Computed values

Within PBE0-D3(BJ)//ωB97X-D3(BJ), gaseous FeF2(CO)4⁺ (sextet, cation of: tetracarbonyldifluoroiron) (remark: a ground state's spin is unsure) is found to have an electronic spin-splitting energy, E(S = 1/2) − E(S = 5/2) of 0.32 eV.
Within B2GP-PLYP-D3(BJ)//ωB97X-D3(BJ), gaseous Cr(CO)3⁻ (sextet, anion of: tricarbonylchromium) (remark: a ground state's spin is unsure) is found to have an electronic spin-splitting energy, E(S = 1/2) − E(S = 5/2) of -0.01 eV.
Within B2GP-PLYP-D3(BJ)//ωB97X-D3(BJ), gaseous MoCl(NCMe) (name: (acetonitrile)chloromolybdenum) (remark: the doublet is spin-contaminated, so the true gap may differ much; a ground state's spin is unsure) is found to have an electronic spin-splitting energy, E(S = 1/2) − E(S = 5/2) of 0.47 eV.
Within B2GP-PLYP-D3(BJ)//ωB97X-D3(BJ), gaseous ReF2 (name: rhenium difluoride) (remark: the doublet is spin-contaminated, so the true gap may differ much) is found to have an electronic spin-splitting energy, E(S = 1/2) − E(S = 5/2) of 0.69 eV.
gaseous WCp(CO) (name: carbonyl(cyclopentadienyl)tungsten) was studied in r2SCAN-D4//ωB97X-D3(BJ) (remark: a ground state's spin is unsure), where its electronic spin-splitting energy, E(S = 1/2) − E(S = 5/2) equals 0.08 eV and its electronic energy of the quartet relative to the sextet equals 0.32 eV.
Within ωB97M-V//ωB97X-D3(BJ), gaseous Mo(CO)(PMe3)⁺ (sextet, cation of: carbonyl(trimethylphosphine)molybdenum) (remark: the doublet is spin-contaminated, so the true gap may differ much) is found to have an electronic spin-splitting energy, E(S = 1/2) − E(S = 5/2) of 0.73 eV.
gaseous MoCp (name: (cyclopentadienyl)molybdenum) was studied in ωB97M-V//ωB97X-D3(BJ), where its electronic spin-splitting energy, E(S = 1/2) − E(S = 5/2) equals 0.22 eV and its electronic energy of the quartet relative to the sextet equals 0.32 eV.
Within B2GP-PLYP-D3(BJ)//ωB97X-D3(BJ), gaseous Mo(OAc)2⁻ (sextet, anion of: bis(acetato)molybdenum) (remark: the doublet is spin-contaminated, so the true gap may differ much; a ground state's spin is unsure) is found to have an electronic spin-splitting energy, E(S = 1/2) − E(S = 5/2) of 0.58 eV.